First-principles data

Compound  Space group  Case  Theory  Remark  Electron affinity [eV]
NaLi₃BaB₆O₁₂(101̄1)  R3̄  O-terminated, with Li, B, O, O and 2 O beneath, from the bulk band edges  hybrid DFT (HSE06)  -  0.67
TlH2PO4  P21/c  (001) surface, ending in O over H, O and Tl, from the bulk band edges  DFT (r2SCAN)  -  2.78
GeSi₃(101)  P4̄m2  terminated by 2 Si, with GeSi beneath, from the bulk band edges  hybrid DFT (HSE06)  -  4.14
InGaN₂(010)  Pmc2₁  InN-terminated, with Ga beneath, from the bulk band edges  hybrid DFT (HSE06)  -  4.04
antifluorite Be₂C(110)  -  terminated by half a plane of Be₂C, with Be₂C beneath, from the bulk band edges  DFT (r2SCAN)  -  2.88
Na₃NbS₄(100)  Fdd2  terminated by half a plane of S, with S, S, NaS, Na, NaNb, NaNb, Na, NaS, S, S, S, 2 S, S, Na, Nb, Na₄S₂, Nb, Na, S, 2 S, S, S, S, NaS, Na, NaNb, NaNb, Na, NaS, S, S, S, 2 S and S beneath, from the bulk band edges  DFT (r2SCAN)  -  4.00
C₁₂H₁₆CaK₂N₁₂O₁₆(221̄)  C2/m  terminated by HO (out of HON), with H (out of C₂H₂ON), CN (out of CHN), HO₂, half a plane of K₂C₂, HON, H (out of CHN), C₂HON (out of C₂H₂ON), N (out of HON) and CHON beneath, from the bulk band edges  hybrid DFT (HSE06)  -  1.22
Ba₄Ga₂O₇(010)  P2₁/c  Ba-terminated, with Ba₂O beneath, from the bulk band edges  hybrid DFT (HSE06)  -  -0.46
SrW2O6  C2/m  (111) surface, ending in 2 O over W, from the bulk band edges  hybrid DFT (HSE06)  -  3.08
BaCa₂Sb₂(0001)  P3̄m1  Ca-terminated, with Sb beneath, from the bulk band edges  r2SCAN+rVV10  -  1.83
Mg₃Sn₂O₇(100)  Cmc2₁  O-terminated, with Mg beneath, from the bulk band edges  DFT (r2SCAN)  -  3.71
T′-Nd2CuO4  I4/mmm  (101) surface, ending in CuO over O, from the bulk band edges  DFT (r2SCAN)  4f levels left out  5.52
In7AlAs8  F-43m  (110) surface, ending in As over In4As2, from the bulk band edges  r2SCAN+rVV10  -  4.73
CsHg5Cl11  C2/m  (110) surface, ending in Cl over Cl and Hg, from the bulk band edges  r2SCAN+rVV10  -  4.30
SnRuTe(010)  P2₁/c  Sn-terminated, with Te beneath, from the bulk band edges  DFT (r2SCAN)  -  4.78
high-temperature BaSiO₃(100)  -  SiO-terminated, with Ba₂O₄ beneath, from the bulk band edges  hybrid DFT (HSE06)  -  0.61